Simulation summary

BLYP predicts that Mo₂Ta₈NbTi in P1̄ (remark: doubtful: it includes the strain energy of another functional's geometry) has a formation energy referenced to the C2/m phases of NbTa₄Mo and TiTa₄Mo of 1.140 meV atom⁻¹.